DFT results

Calculations on interstitial Nb in LaNbO4 (I41/a) with r²SCAN with HSE06 band edges (remark: further charges may be stable) yield a zero-phonon line energy E_ZPL for capture of an electron by the defect with charge +5 of 3.12 eV, a relaxation energy E_rel (electron capture, initial charge +5) of 0.81 eV, an avg. phonon energy (e⁻ capture at q = +5) of 64 meV, a lower limit of the Huang-Rhys parameter for electron capture at q = +5 of 12.7, a classical barrier for nonradiative electron capture in the +5 charge state of 1.64 eV and an emission maximum assuming radiative electron capture by a center of charge +5 of 2.31 eV.
With r²SCAN with HSE06 band edges, we obtain for a substitutional vanadium impurity at the magnesium site in perovskite KMgF3 (Pm-3m) an E_ZPL (hole capture, initial charge 0) of 5.41 eV, a Franck–Condon shift for hole capture at charge 0 of 1.79 eV, an average phonon energy for hole capture in charge state 0 of 61 meV, an emission maximum assuming radiative hole capture by a center of charge 0 of 3.62 eV and a luminescence band width at 300 K for capture of a hole by the defect with charge 0 of 0.85 eV.
Calculations on the W_i defect in triclinic La2W2O9 with r²SCAN with HSE06 band edges yield a zero-phonon line energy E_ZPL for capture of an electron by the defect with charge +6 of 2.33 eV.
With HSE06, we obtain for the S_Ge defect in alpha-Ge an E_ZPL (hole capture, initial charge 0) of 0.52 eV, a Franck–Condon shift for hole capture at charge 0 of 0.10 eV, an average phonon energy for hole capture in charge state 0 of 25 meV, an emission maximum assuming radiative hole capture by a center of charge 0 of 0.43 eV and a luminescence band width at 300 K for capture of a hole by the defect with charge 0 of 0.17 eV.
Calculations on the W_Ta defect in SrLaMgTaO6 (Pc) with r²SCAN with HSE06 band edges yield an E_ZPL (hole capture, initial charge 0) of 4.16 eV, a Franck–Condon shift for hole capture at charge 0 of 1.01 eV, an average phonon energy for hole capture in charge state 0 of 73 meV, a lower limit on the Huang–Rhys factor for hole capture by a center of charge 0 of 13.9, a ΔEb (classical, nonradiative hole capture, q = 0) of 2.45 eV and an emission maximum assuming radiative hole capture by a center of charge 0 of 3.15 eV.
With r²SCAN+rVV10 with HSE06 band edges, we obtain for F on Bi's site in BaMgBiF (P4/nmm) (remark: further charges may be stable) an E_ZPL (hole capture, initial charge 0) of 0.77 eV, a Franck–Condon shift for hole capture at charge 0 of 0.37 eV, an average phonon energy for hole capture in charge state 0 of 24 meV, a lower limit on the Huang–Rhys factor for hole capture by a center of charge 0 of 15.2, a ΔEb (classical, nonradiative hole capture, q = 0) of 0.11 eV and an emission maximum assuming radiative hole capture by a center of charge 0 of 0.40 eV.
Calculations on V on Mg's site in MgSO4 (Cmcm) with r²SCAN with HSE06 band edges yield a zero-phonon line energy E_ZPL for capture of an electron by the defect with charge +1 of 4.51 eV, a relaxation energy E_rel (electron capture, initial charge +1) of 1.14 eV, an avg. phonon energy (e⁻ capture at q = +1) of 101 meV, a lower limit of the Huang-Rhys parameter for electron capture at q = +1 of 11.2, a classical barrier for nonradiative electron capture in the +1 charge state of 2.51 eV and an emission maximum assuming radiative electron capture by a center of charge +1 of 3.37 eV.
With r²SCAN+rVV10 with HSE06 band edges, we obtain for the Ba_Bi defect in BaBi2O4 (C2/m) (site 4i at 0.1 0 0.81) (remark: further charges may be stable) a zero-phonon line energy E_ZPL for capture of an electron by the defect with charge 0 of 2.39 eV, a relaxation energy E_rel (electron capture, initial charge 0) of 0.84 eV, an avg. phonon energy (e⁻ capture at q = 0) of 32 meV, a lower limit of the Huang-Rhys parameter for electron capture at q = 0 of 26.0, a classical barrier for nonradiative electron capture in the 0 charge state of 0.72 eV and an emission maximum assuming radiative electron capture by a center of charge 0 of 1.56 eV.
With r²SCAN with HSE06 band edges, we obtain for a vanadium-on-aluminum antisite in AlVO4 (P-1) (site 2i at 0.25 0.8 0.09) an E_ZPL (hole capture, initial charge 0) of 2.56 eV, a Franck–Condon shift for hole capture at charge 0 of 0.58 eV, an average phonon energy for hole capture in charge state 0 of 99 meV, an emission maximum assuming radiative hole capture by a center of charge 0 of 1.98 eV and a luminescence band width at 300 K for capture of a hole by the defect with charge 0 of 0.58 eV.
With r²SCAN with HSE06 band edges, we obtain for Ti on Nb's site in R-Nb2O5 (C2/m) (remark: further charges may be stable) a zero-phonon line energy E_ZPL for capture of an electron by the defect with charge 0 of 2.75 eV, a relaxation energy E_rel (electron capture, initial charge 0) of 1.36 eV, an avg. phonon energy (e⁻ capture at q = 0) of 62 meV, a lower limit of the Huang-Rhys parameter for electron capture at q = 0 of 22.0, a classical barrier for nonradiative electron capture in the 0 charge state of 0.35 eV and an emission maximum assuming radiative electron capture by a center of charge 0 of 1.39 eV.
Calculations on Sb on Sn's site in stannite Cu2CdSnS4 (I-42m) with HSE06 yield an E_ZPL (hole capture, initial charge 0) of 0.79 eV, a Franck–Condon shift for hole capture at charge 0 of 0.36 eV, an average phonon energy for hole capture in charge state 0 of 32 meV, a lower limit on the Huang–Rhys factor for hole capture by a center of charge 0 of 11.4, a ΔEb (classical, nonradiative hole capture, q = 0) of 0.12 eV and an emission maximum assuming radiative hole capture by a center of charge 0 of 0.42 eV.
Calculations on Pt vacancy in Sr8PtSi2O14 (C2) with r²SCAN with HSE06 band edges (remark: further charges may be stable) yield an E_ZPL (hole capture, initial charge -3) of 2.07 eV.
Calculations on V vacancy in Ba2VN3 (Cmce) with r²SCAN with HSE06 band edges (remark: further charges may be stable) yield an E_ZPL (hole capture, initial charge -1) of 1.57 eV, a Franck–Condon shift for hole capture at charge -1 of 0.71 eV, an emission maximum assuming radiative hole capture by a center of charge -1 of 0.86 eV and a luminescence band width at 300 K for capture of a hole by the defect with charge -1 of 0.59 eV.
With r²SCAN with HSE06 band edges, we obtain for the Nb_Li defect in ilmenite-type LiNbO3 (remark: further charges may be stable) an E_ZPL (hole capture, initial charge +3) of 3.82 eV.
With r²SCAN with HSE06 band edges, we obtain for Mn on Ti's site in BaTiO3 (Amm2) (remark: By its imaginary polar vibration the perfect crystal would distort at 0 K, and these numbers are for the undistorted form) an E_ZPL (hole capture, initial charge -1) of 2.37 eV, a Franck–Condon shift for hole capture at charge -1 of 1.15 eV, an average phonon energy for hole capture in charge state -1 of 63 meV, a lower limit on the Huang–Rhys factor for hole capture by a center of charge -1 of 18.2, a ΔEb (classical, nonradiative hole capture, q = -1) of 0.32 eV and an emission maximum assuming radiative hole capture by a center of charge -1 of 1.22 eV.
With r²SCAN with HSE06 band edges, we obtain for the Li_Ge defect in Li2GeO3 (Cmc2_1) an E_ZPL (hole capture, initial charge -1) of 2.99 eV.
With r²SCAN with HSE06 band edges, we obtain for a substitutional vanadium impurity at the aluminum site in Rb2NaAl6F21 (C2) (site 4c at 0.19 0.22 0.31) (remark: By its imaginary polar vibration the perfect crystal would distort at 0 K, and these numbers are for the undistorted form) a zero-phonon line energy E_ZPL for capture of an electron by the defect with charge +1 of 5.72 eV, a relaxation energy E_rel (electron capture, initial charge +1) of 1.63 eV, an avg. phonon energy (e⁻ capture at q = +1) of 80 meV, a lower limit of the Huang-Rhys parameter for electron capture at q = +1 of 20.4, a classical barrier for nonradiative electron capture in the +1 charge state of 2.56 eV and an emission maximum assuming radiative electron capture by a center of charge +1 of 4.09 eV.
With DD-RSH-CAM, we obtain for the H_i defect in Hf3TiO8 (P-1) an E_ZPL (hole capture, initial charge 0) of 3.96 eV and an emission maximum assuming radiative hole capture by a center of charge 0 of 2.77 eV.
With r²SCAN with HSE06 band edges, we obtain for the W_Nb defect in monoclinic AlNbO4 an E_ZPL (hole capture, initial charge 0) of 3.55 eV, a Franck–Condon shift for hole capture at charge 0 of 0.93 eV, an average phonon energy for hole capture in charge state 0 of 91 meV, a lower limit on the Huang–Rhys factor for hole capture by a center of charge 0 of 10.3, a ΔEb (classical, nonradiative hole capture, q = 0) of 1.84 eV and an emission maximum assuming radiative hole capture by a center of charge 0 of 2.62 eV.
Calculations on the Nb_Zr defect in wadeite (K2ZrSi3O9) with r²SCAN with HSE06 band edges yield an E_ZPL (hole capture, initial charge 0) of 4.49 eV, a Franck–Condon shift for hole capture at charge 0 of 1.13 eV, an average phonon energy for hole capture in charge state 0 of 102 meV, a lower limit on the Huang–Rhys factor for hole capture by a center of charge 0 of 11.1, a ΔEb (classical, nonradiative hole capture, q = 0) of 2.51 eV and an emission maximum assuming radiative hole capture by a center of charge 0 of 3.37 eV.
Calculations on the Cu_i defect in rock-salt MgO with r²SCAN with HSE06 band edges (remark: further charges may be stable) yield a zero-phonon line energy E_ZPL for capture of an electron by the defect with charge +2 of 5.33 eV, a relaxation energy E_rel (electron capture, initial charge +2) of 1.20 eV, an avg. phonon energy (e⁻ capture at q = +2) of 80 meV, a lower limit of the Huang-Rhys parameter for electron capture at q = +2 of 14.9, a classical barrier for nonradiative electron capture in the +2 charge state of 3.57 eV and an emission maximum assuming radiative electron capture by a center of charge +2 of 4.13 eV.
Calculations on the As_i defect in Ag2VO2(AsO4) (P-1) with r²SCAN with HSE06 band edges (remark: further charges may be stable) yield an E_ZPL (hole capture, initial charge +1) of 1.74 eV, a Franck–Condon shift for hole capture at charge +1 of 0.86 eV and an emission maximum assuming radiative hole capture by a center of charge +1 of 0.88 eV.
With r²SCAN with HSE06 band edges, we obtain for interstitial Nb in InNbO4 (P2/c) an E_ZPL (hole capture, initial charge +4) of 2.88 eV, a Franck–Condon shift for hole capture at charge +4 of 1.16 eV, an average phonon energy for hole capture in charge state +4 of 63 meV, a lower limit on the Huang–Rhys factor for hole capture by a center of charge +4 of 18.4, a ΔEb (classical, nonradiative hole capture, q = +4) of 0.64 eV and an emission maximum assuming radiative hole capture by a center of charge +4 of 1.72 eV.
With r²SCAN with HSE06 band edges, we obtain for the Vac_O defect in CaP4O11 (Cmce) (site 16g at 0.13 0.15 0.6) (remark: further charges may be stable) a zero-phonon line energy E_ZPL for capture of an electron by the defect with charge +2 of 5.64 eV.
With r²SCAN with HSE06 band edges, we obtain for O on F's site in CaAlSiO4F (C2/c) a zero-phonon line energy E_ZPL for capture of an electron by the defect with charge 0 of 5.37 eV.
With HSE06, we obtain for the Au_Ge defect in zinc-blende GeSi a zero-phonon line energy E_ZPL for capture of an electron by the defect with charge 0 of 0.64 eV, a relaxation energy E_rel (electron capture, initial charge 0) of 0.19 eV, an avg. phonon energy (e⁻ capture at q = 0) of 32 meV, an emission maximum assuming radiative electron capture by a center of charge 0 of 0.45 eV and a 300 K emission peak width (FWHM) for capture of a CBM electron by the 0 charge state of 0.25 eV.
Calculations on the In_i defect in In3GaP4 (P-43m) with r²SCAN with HSE06 band edges yield a zero-phonon line energy E_ZPL for capture of an electron by the defect with charge +2 of 0.94 eV, a relaxation energy E_rel (electron capture, initial charge +2) of 0.13 eV, an emission maximum assuming radiative electron capture by a center of charge +2 of 0.80 eV and a 300 K emission peak width (FWHM) for capture of a CBM electron by the +2 charge state of 0.20 eV.
With r²SCAN with HSE06 band edges, we obtain for a vanadium-on-yttrium antisite in YVO4 (Cmcm) an E_ZPL (hole capture, initial charge 0) of 2.75 eV, a Franck–Condon shift for hole capture at charge 0 of 0.83 eV, an average phonon energy for hole capture in charge state 0 of 89 meV, an emission maximum assuming radiative hole capture by a center of charge 0 of 1.91 eV and a luminescence band width at 300 K for capture of a hole by the defect with charge 0 of 0.66 eV.
Calculations on the As_In defect in In4As3P (P-43m) with HSE06 (remark: further charges may be stable) yield an E_ZPL (hole capture, initial charge +1) of 0.42 eV, a Franck–Condon shift for hole capture at charge +1 of 0.21 eV, an average phonon energy for hole capture in charge state +1 of 25 meV, a lower limit on the Huang–Rhys factor for hole capture by a center of charge +1 of 8.5 and a ΔEb (classical, nonradiative hole capture, q = +1) of 0.05 eV.
With r²SCAN with HSE06 band edges, we obtain for the Vac_La defect in LaSb3O9 (Cmcm) a zero-phonon line energy E_ZPL for capture of an electron by the defect with charge -2 of 1.99 eV, a relaxation energy E_rel (electron capture, initial charge -2) of 1.19 eV, an avg. phonon energy (e⁻ capture at q = -2) of 65 meV, a lower limit of the Huang-Rhys parameter for electron capture at q = -2 of 18.2, a classical barrier for nonradiative electron capture in the -2 charge state of 0.13 eV and an emission maximum assuming radiative electron capture by a center of charge -2 of 0.80 eV.
Calculations on the As_W defect in WO3 (P2_1/c) with r²SCAN with HSE06 band edges yield a zero-phonon line energy E_ZPL for capture of an electron by the defect with charge 0 of 1.93 eV.
With r²SCAN with HSE06 band edges, we obtain for the Bi_i defect in Sr2Bi2O7 (Imma) an E_ZPL (hole capture, initial charge +4) of 0.93 eV, a Franck–Condon shift for hole capture at charge +4 of 0.33 eV, an average phonon energy for hole capture in charge state +4 of 57 meV, a lower limit on the Huang–Rhys factor for hole capture by a center of charge +4 of 5.7, a ΔEb (classical, nonradiative hole capture, q = +4) of 0.28 eV and an emission maximum assuming radiative hole capture by a center of charge +4 of 0.61 eV.